Calculated properties

formula  system  functional  remark  ¹¹⁵In NMR quadrupolar coupling parameter C_Q [MHz]  quadrupolar asymmetry
a-In–Ga–Zn–O with cation ratio In:Ga:Zn = 5:1:6  In atom (bonded to 5 O at 2.06 to 2.19 Å), defect-free, quenched sample 5  r2SCAN  such values missed their lab check, which had only other elements; a learned potential made the glass  284  0.42